DFT results

When the etch step (*O)3SiCl + HF(g) → (*O)2SiClF + *OH (HF breaking the Si-O back bond) on α-cristobalite SiO2(101) with 4.9 single silanols per nm² (1.63 nm² cell) is calculated with transition-state theory on r2SCAN+rVV10 (remark: this method missed its lab check on barriers), the log10(r/s⁻¹) for barrier crossing per vacant site from the gas at 1 Torr and 250 °C is -6.4, the log10(r/s⁻¹) for barrier crossing per vacant site from the gas at 1 Torr and 600 °C is -2.8, the log10 k (k in s⁻¹, reaction from the adsorbed state, 25 °C) is -13.3, the log10 k (k in s⁻¹, reaction from the adsorbed state, 250 °C) is -2.3 and the log10 k (k in s⁻¹, reaction from the adsorbed state, 600 °C) is 3.5.

When the reaction O-H* + SiCl4 → O-SiCl3* + HCl (first ligand exchange) on Si(100)-(2×1):OH,H (1 OH + 1 H per dimer, all OH on one side of the row) (slab area 1.18 nm² per cell) is calculated with transition-state theory on HSE06-D3(BJ)//r2SCAN+rVV10 with a ωB97M-V cluster correction (remark: r2SCAN+rVV10 missed its lab check on barriers), the log10(r/s⁻¹) per free site from the gas at 1 Torr and 100 °C is -2.1, the log10(r/s⁻¹) per free site from the gas at 1 Torr and 200 °C is -1.6, the log10(r/s⁻¹) per free site from the gas at 1 Torr and 300 °C is -1.2, the log10(r/s⁻¹) per free site from the gas at 1 Torr and 400 °C is -0.9, the base-10 logarithm of the forward reaction rate constant (s⁻¹) from the adsorbed complex at 100 °C is 4.1 and the base-10 logarithm of the forward reaction rate constant (s⁻¹) from the adsorbed complex at 200 °C is 5.7.